{"compound": "CuLuP₂Se₆", "space_group": "P3̄1c", "method": "DFT-LDA", "remark": "doubtful: it includes the strain energy of another functional's geometry", "formation energy [eV per atom]": -0.47}
{"compound": "AuNi₃", "space_group": "P6₃/mmc", "method": "PBEsol+SOC", "magnetic moment [μB per atom]": 0.37, "experimental value": "Ni0.75Au0.25 (alloy, Fm-3m): saturation moment per atom 0.32 μB (quenched solid solution, from saturation magnetisation extrapolated to 0 K)"}